Calculated properties

Calculations on Y4MgSe7 (Cm) (+3% [010] uniaxial strain, lateral dimensions fixed) with MACE-MPA-0 (machine-learned potential) yield a ΔE vs. the undeformed cell of 7.765 meV/atom and a σ (uniaxial, tension positive) of 3.158 GPa.

With DFT-PBEsol, we obtain for Be4Si3CN8 (C2) (under uniaxial strain of -1.2% in the [001] direction) a ΔE vs. the undeformed cell of 1.768 meV/atom and a σ (uniaxial, tension positive) of -5.894 GPa.

Calculations on half-Heusler IrTaGe (under biaxial strain of +1.6% in the (110) plane) with DFT-r2SCAN yield a ΔE vs. the undeformed cell of 9.721 meV/atom and an average of the two in-plane principal stresses (tension taken as positive) of 5.363 GPa.

With PET-MAD-S 1.6 (machine-learned potential), we obtain for Mg3Te2S (Cc) (under biaxial strain of -1.5% in the (001) plane) a ΔE vs. the undeformed cell of 3.427 meV/atom and an average of the two in-plane principal stresses (tension taken as positive) of -1.251 GPa.

With PET-OMat-S (machine-learned potential), we obtain for CsRbTl2Hg2S4 (P2) (+0.5% biaxial strain in the (001) plane) a ΔE vs. the undeformed cell of 0.073 meV/atom and an average of the two in-plane principal stresses (tension taken as positive) of 0.059 GPa.

With SevenNet-l3i5 (machine-learned potential), we obtain for Y2O2Te (I4/mmm) (under uniaxial strain of +0.8% in the [100] direction) a ΔE vs. the undeformed cell of 0.506 meV/atom and a σ (uniaxial, tension positive) of 1.037 GPa.

Calculations on zinc-blende InP (F-43m) (-2.25% biaxial strain in the (110) plane) with DFT-PBEsol yield a ΔE vs. the undeformed cell of 10.53 meV/atom and an average of the two in-plane principal stresses (tension taken as positive) of -2.961 GPa.

With DFT (LDA), we obtain for Mg2Be2Se3Te (R3m) (under uniaxial strain of -2% in the [1-100] direction) a ΔE vs. the undeformed cell of 1.947 meV/atom and a σ (uniaxial, tension positive) of -1.389 GPa.

Calculations on Ir2SnPb3 (Pn-3m) (+3% shear strain between [001] and [110]) with optB88-vdW yield a ΔE vs. the undeformed cell of 1.020 meV/atom and a shear stress of 0.445 GPa.

Calculations on Sn4CuPd2 (R-3m) (under biaxial strain of +0.8% in the (10-10) plane) with MACE-MPA-0 (machine-learned potential) yield a ΔE vs. the undeformed cell of 0.592 meV/atom and an average of the two in-plane principal stresses (tension taken as positive) of 0.553 GPa.

With DFT-PBEsol, we obtain for AlSiCN (P3m1) (under uniaxial strain of -1.6% in the [11-20] direction) a ΔE vs. the undeformed cell of 3.467 meV/atom and a σ (uniaxial, tension positive) of -6.625 GPa.

With r²SCAN+D3(BJ), we obtain for HfS3 (P2_1/m) (under uniaxial strain of +1.5% in the [010] direction) a ΔE vs. the undeformed cell of 2.202 meV/atom and a σ (uniaxial, tension positive) of 2.287 GPa.